V_As defect in the vicinity of the interface between Al2O3 and the In-terminated (001) surface of InAs, 2.0 Å into the InAs from interface 1, the upper cation-terminated (001) face of InAs against Al2O3, at a site bonded to 4 In by HISS (remark: one site in one model; one charge is only metastable; a nearby site is lower; a lower state of another sort isn't counted; includes a wider rearrangement of the stack; the defect moves or rebonds away from this site; not converged with the cell's size; a charge may be bound only by the small cell; the same calculation in HSE06 missed its lab check) -> thermodynamic charge transition level ε(+1/0) referenced to the InAs valence band maximum 1.33 eV
SiH2SiH2* dissociation to 2 SiH2* on the Si termination of Mo3Si(110), precovered with 5.9 O per nm², 1.35 nm² cell by harmonic transition-state theory on RPBE//rev-vdW-DF2 (remark: the layer rearranges into a higher form than its reference, and a lower one may exist; the saddle has no imaginary mode on a rigid slab) -> log10(k_rev/s⁻¹) at 300 °C, per site at unit coverages 7.9
antimony-doped 2H-WS2 (P63/mmc) at a doping level of 3.7×10²⁰ atoms/cm³ (1% S-site substitution), bulk layered crystal, periodic array of neutral dopants, at the undoped r2SCAN+rVV10 lattice, no spin-orbit coupling by LAK on r2SCAN+rVV10 geometries (remark: not checked against measurements) -> host-core-aligned shift of the valence band maximum (VBM) with doping 0.050 eV, spectral weight retained by the valence band edge 97 %, atom-projected weight of Sb at the valence band edge EV 1.8 %, host-core-aligned shift of the conduction band minimum (CBM) with doping 0.006 eV, spectral weight retained by the conduction band edge 98 %, fraction of the conduction band edge state on antimony 0.4 %
alpha-quartz GeO2 (P3121), Al on Ge's site, net spin 2 μB at charge +1 and 1 μB at charge 0, in a metastable form at charge 0 by DD-r2SCAN (remark: the carrier changes its orbital on the way; from an extrapolated curve; such barriers missed their lab check, and real ones can be far lower) -> classical electron capture barrier at charge +1 from the configuration coordinate diagram 2.21 eV, height of the crossing point above the initial-state minimum in the configuration coordinate diagram, hole capture at q = 0 0.04 eV
amorphous In-Zn oxide (In:Zn = 1:3), In atom (bonded to 5 O; 2.92 Å from the defect) at interstitial H (charge -1; as a hydroxyl; nearest metals Zn at 2.4 Å, Zn at 2.4 Å, Zn at 2.7 Å, Zn at 2.8 Å and Zn at 2.9 Å) by r²SCAN (remark: such values missed their lab check, which had only other elements; a learned potential made the glass; it may ionize in a larger cell; metals trap two of the electrons, and in HSE06 such forms are almost never as stable as charge +1; includes a lasting rearrangement of the glass) -> ¹¹⁵In NMR quadrupolar coupling parameter C_Q 148 MHz, asymmetry parameter η of the electric field gradient tensor 0.61
the reaction Si2H6* → 2 SiH3* on Co/Si-terminated CoSi(100) precovered with 3.2 Me-amd per nm², 1.56 nm² cell, Me-amd: N,N'-dimethylacetamidinate by harmonic transition-state theory on RPBE//rev-vdW-DF2 (remark: the layer has a lower arrangement that the search missed; the saddle has no imaginary mode on a rigid slab) -> log10(k_rev/s⁻¹) at 300 °C, per site at unit coverages 2.9, common logarithm of the reaction probability per surface collision from the gas phase at 300 °C, layer blocking not included -18.4
Zn2SnO4 (P4122) doped with Hf on 3.12% of the Zn sites (7.7×10²⁰ cm⁻³), periodic array of neutral dopants, site beside 6 O, at the undoped r2SCAN lattice, no spin-orbit coupling by r²SCAN (remark: not checked against measurements) -> calculated forbidden energy gap of the dopant-free host 2.006 eV
[Ce(H2PO4)(H2O)8]³⁺ + H2PO4⁻ ⇌ [Ce(H2PO4)2(H2O)7]²⁺ + H2O in water, ligand, in any protonation state: phosphate by ωB97M-V/C-PCM//B3LYP-D4 with no outer waters (remark: the same calculation in ωB97M-V/SMD missed its lab check) -> binding constant expressed as log10 K at 25 °C 20.1
hexagonal La2O3, Ir_La defect by HSE06 -> free-to-bound emission linewidth at 300 K (hole capture in charge state -1) 0.66 eV
bimolecular gas-phase exchange BBr3 + SiH2Cl2 → BHBr2 + SiHBrCl2 by PW6B95-D3(BJ)//ωB97X-D3(BJ) (remark: not checked against measurements) -> H(TS) − H(separated reactants) at 298 K on the singlet (S = 0) surface 72.5 kJ mol⁻¹
gas-phase oxidative addition RhCp(CO) + HF → RhHCpF(CO) by transition-state theory with Eckart tunneling on PBE0-D3(BJ)//ωB97X-D3(BJ) (remark: the same calculation in ωB97M-V missed its lab check on rates; may be far slower at low pressure) -> log10 of the high-pressure-limit rate constant (cm³ molecule⁻¹ s⁻¹) at 100 °C -14.6, log10 of the high-pressure-limit rate constant (cm³ molecule⁻¹ s⁻¹) at 200 °C -14.4, log10 of the high-pressure-limit rate constant (cm³ molecule⁻¹ s⁻¹) at 300 °C -14.1, log10 of the high-pressure-limit rate constant (cm³ molecule⁻¹ s⁻¹) at 400 °C -14.0
Ge-Si bond breaking by OH⁻(aq) in SiGe modeled as a Ge(SiH3)(OH)2-SiH3 cluster, 2 further explicit waters, etchant at 1 mol/L, associative path by ωB97M-V/SMD//B3LYP-D4 (remark: this method missed its lab check; the change with temperature is unreliable; ωB97M-V's barriers for Ge and SiGe are far above those from measured etch rates) -> ΔG‡ at 80 °C (maximum rise in G from the reactants or any prior minimum) 73.4 kJ mol⁻¹, lg(k/s⁻¹) per bond from Eyring theory at 80 °C and c(etchant) = 1 mol/L 2.0
adsorbate-free β-Ga2O3(010), reaction TiCl4 → TiCl3* + Cl* (dissociative adsorption), 1.37 nm² cell by r2SCAN+rVV10 (remark: not checked against measurements) -> reaction energy at the most stable site found, from separated reactants to product -4.51 eV
isolated Ni adatom at the A step of stepped Ag(111) (square microfacet) by transition-state theory on RPBE with r2SCAN+rVV10's prefactor (remark: the same calculation in r2SCAN+rVV10 missed its lab check on barriers; functionals disagree on its spin; the prefactor is assumed, and may be tenfold off; only a scale, as the barrier is under 3 kT) -> rate constant k(400 °C) per path for descent of the step by the exchange mechanism 1.9e+11 s⁻¹
AlOs (Pm-3m), Ag diffusion by exchange with a vacancy, on Os's site, paired with a vacancy of Os by r²SCAN -> net Bader charge of the Ag atom in the transition state -0.88 e, Ag magnetic moment at the saddle point 0 Bohr magnetons, saddle-point relaxation volume 5.9 Å^3, shortest Ag-Al interatomic distance at the saddle point 2.67 Å, shortest Ag-Os interatomic distance at the saddle point 2.92 Å
Ga-Zn-O in the amorphous phase (Ga:Zn at. ratio 2:1), O atom (bonded to 2 Ga and 1 Zn; 2.73 Å from the defect) at interstitial H (charge +1; as a hydroxyl; nearest metals Ga at 2.4 Å, Zn at 2.5 Å, Zn at 2.6 Å, Ga at 2.8 Å and Ga at 3.1 Å) by HSE06 on r2SCAN geometries (remark: such values missed their lab check; a learned potential made the glass) -> ¹⁷O QCC (C_Q) 4.98 MHz
single Bi adatom on the Pd(100) surface by transition-state theory on PBEsol (remark: the same calculation in r2SCAN+rVV10 missed its lab check on barriers; the prefactor is assumed, and may be tenfold off) -> adatom-surface atom exchange rate per path at 25 °C 9.2e-09 s⁻¹, adatom-surface atom exchange rate per path at 100 °C 0.00011 s⁻¹, adatom-surface atom exchange rate per path at 250 °C 5.2 s⁻¹, adatom-surface atom exchange rate per path at 400 °C 2000 s⁻¹
slab model of the orthorhombic Pca21 ZrO2 (001) surface (free-standing, 6 cation layers), polar axis c, 1×2 cell, with 2 × (OH⁻ added on the positive face and H⁺ added on the negative face), doped with 1 Mg for Zr and 1 O vacancy per 53 Å² cell, dopants in the outermost cation layer at the polarization's negative face by PBEsol on r2SCAN+rVV10 geometries (remark: not checked against measurements; sensitive to the arrangement of H) -> Δ[E_vac(+P face) − E_vac(−P face)] on doping -1.00 eV
α-Ga2O3 (R-3c) with a 4.17% H fraction on the O sublattice (2.6×10²¹ cm⁻³), periodic array of neutral dopants, at the undoped r2SCAN lattice, no spin-orbit coupling by TASK on r2SCAN geometries (remark: not checked against measurements; its carriers are neither clearly free nor bound) -> host-core-aligned shift of the valence band maximum (VBM) with doping -0.066 eV, spectral weight retained by the valence band edge 86 %, atom-projected weight of H at the valence band edge EV 0.4 %, host-core-aligned shift of the conduction band minimum (CBM) with doping 0.265 eV, spectral weight retained by the conduction band edge 90 %, fraction of the conduction band edge state on hydrogen 2.3 %
product complex of the gas-phase protolysis Ru(Me-amd)2(CO)2 + HCOOH → Ru(Me-amd)(HCOO)(CO)2 + HMe-amd, singlet; HMe-amd: N,N'-dimethylacetamidine, Me-amd: N,N'-dimethylacetamidinate by PW6B95-D3(BJ)//ωB97X-D3(BJ) (remark: not checked against measurements) -> enthalpy change from the free reactants at 298 K -100.4 kJ mol⁻¹
Ni2Si (Pnma), Ru migration by the vacancy mechanism, on Ni's site, paired with a vacancy of Ni, axes b < a < c, rich limits set by the pure elements or spontaneous vacancies, ignoring other compounds by r²SCAN (remark: this method missed its lab check; diffusion in real samples may be far faster) -> diffusion activation energy at the equilibrium vacancy concentration under Ni-rich conditions 2.51 eV, diffusion activation energy at the equilibrium vacancy concentration under Si-rich conditions 1.72 eV
ordered Mg0.75Cd0.25Te (P-43m), Au_i defect, an ordered alloy by r2SCAN+rVV10 -> Bader charge of the Au atom in charge state +1 -0.56 e, Bader charge of the Au atom in charge state -1 -1.09 e
cubic Y2O3 (Ia-3), Fe on Y's site, charge -1, spin 2, on the Y site with 6 O at a mean 2.28 Å, about Ci symmetry, nucleus: Fe with 6 O at 2.22 to 2.31 Å, part of the defect and with the most spin by HSE06 (remark: transition-metal guests' couplings missed their lab check; the orbital term is left out, and may be large) -> isotropic ⁵⁷Fe hyperfine coupling constant A_iso -22.7 MHz, anisotropic ⁵⁷Fe hyperfine coupling constant b (A∥ = a + 2b) -5.41 MHz
Al3Zr4 (P6/mmm), anti-site disordering, long-range order parameter 0.01, where 1 is ordered and 0 random, atoms at rest, averaged over directions by LDA + Kubo-Greenwood on PBEsol geometries (remark: not checked against measurements; the lattice partly rebuilt itself on relaxing; a cell changed shape, which a film might not allow) -> ρ_res 168 μΩ cm
4H-CSi (P63mc), S_Si defect, 4H polytype, charge 0, Cs symmetry, local vibrational mode: the 4th highest of 4 found about its light atoms, mostly of atoms other than the defect's S, in a phonon gap by r²SCAN -> largest single-atom fractional contribution to the mode kinetic energy among the 3 C neighbors 1.81 Å away from the S of the defect 0.27, fraction of the mode's kinetic energy on a C atom 1.81 Å from the defect's S atom (2nd largest fraction among 3 such atoms) 0.19, fractional contribution to the mode kinetic energy from a C atom in the neighbourhood of the defect 0.16, fraction of the mode's kinetic energy on a C atom 1.81 Å from the defect's S atom (3rd largest fraction among 3 such atoms) 0.10
cleavage of adsorbed RuO4 to adsorbed RuO3 plus adsorbed O on Ru/Si-terminated CsCl-type RuSi(110) precovered to 7.2 CH3 per nm², 0.97 nm² cell by rev-vdW-DF2 (remark: this method missed its lab check on clean surfaces' barriers; the surface itself rearranges; no saddle, and the path may rise further) -> maximum energy along the proposed reaction path, relative to the gas-phase reactant -3.69 eV
RuOF4 + H2S → Ru(OH)(SH)F4 (addition, gas phase) by r2SCAN-D4//ωB97X-D3(BJ) (remark: not checked against measurements; spin-contaminated; a far lower saddle may exist) -> enthalpy barrier at 298 K with respect to the free reactants on the triplet potential energy surface 50.3 kJ mol⁻¹
(101)-oriented alpha-cristobalite SiO2 with a silanol number of 4.9 OH/nm2 (all single silanols), reaction In-O-H* + InMe3 → In-O-InMe2* + CH4 (next cycle's ligand exchange; following O-H* + InMe3 → O-InMe2* + CH4 and then O-InMe2* + H2O → O-InMe(OH)* + CH4 and then O-InMe(OH)* + H2O → O-In(OH)2* + CH4; the grafted In is bonded to one O and one OH of the surface), 1.63 nm² cell by transition-state theory on r2SCAN+rVV10 (remark: this method missed its lab check on barriers; the reference surface relaxed to a lower form; the starting fragment isn't quite the equation's) -> log10 of the pseudo-first-order rate constant (s⁻¹) for reaction of a free site with the gas at 1 Torr and 100 °C 1.3, log10 of the pseudo-first-order rate constant (s⁻¹) for reaction of a free site with the gas at 1 Torr and 200 °C 0.9, log10 of the pseudo-first-order rate constant (s⁻¹) for reaction of a free site with the gas at 1 Torr and 300 °C 0.6, log10 of the pseudo-first-order rate constant (s⁻¹) for reaction of a free site with the gas at 1 Torr and 400 °C 0.4, log10(kf/s⁻¹) at 100 °C starting from the adsorbed pre-reaction complex 3.8, log10(kf/s⁻¹) at 200 °C starting from the adsorbed pre-reaction complex 5.5
anatase TiO2 with 1 Zn for Ti and 2 Sb for Ti in 16 formula units, lowest arrangement found, stress-free, space group C2, the ideal anatase cell's axes a ≤ b, single domain at 0 K and fixed strain by PBEsol (remark: the same calculation in r2SCAN+rVV10 missed its lab check) -> εr along b between E = −1 and +1 MV/cm 49.5, polarisation response to a 1 MV/cm field along b, in the less polarisable sense 4.29 μC/cm², energy storage density at 1 MV/cm along b, in the stiffer direction 2.12 J/cm³, induced polarization along b at 1 MV/cm for the field polarity with the larger response 4.30 μC/cm², stored energy density ∫E dP from 0 to 1 MV/cm along b, on the softer side of the P–E curve 2.13 J/cm³
hydroxylated anatase TiO2(001), with 4.7 terminal OH per nm², surface O atom (bonded to 2 Ti, and to Hf of the adsorbate; 1.1 Å below the adsorbate-free surface's top heavy atom) beside intact adsorbed Hf(OMe)4, coverage 0.78 per nm² by PBEsol ΔSCF on r2SCAN+rVV10 geometries (remark: its lab check passed, but had no case like this; the real surface's full reconstruction is left out) -> O 1s BE (vs. E_vac of the adsorbate-free surface, one-point calibration to experiment) 536.31 eV, ΔBE(O 1s) vs. the substrate peak 0.62 eV
oxygen vacancy near the a-HfO2/a-SiO2 interface, 1.3 Å into the amorphous HfO2 from interface 2, total charge 0, reaction: the O vacancy + H2 → 2 H on its cations by r2SCAN + transition-state theory with a kT/h prefactor (remark: one path at one site in one model; not checked against measurements) -> log10 of the ZPE-corrected reverse rate constant in s⁻¹ at 125 °C -16.1, log10 of the ZPE-corrected reverse rate constant in s⁻¹ at 400 °C -4.0
aqueous equilibrium [ScCl(H2O)5]²⁺ + Cl⁻ ⇌ [ScCl2(H2O)5]⁺ by ωB97M-V/SMD//B3LYP-D4 with no outer waters (remark: this method missed its lab check; the method's mean absolute error on like measurements is 9.3 log units) -> binding constant expressed as log10 K at 25 °C 5.1, standard free energy of reaction (ΔG°_r, 25 °C) -28.9 kJ mol⁻¹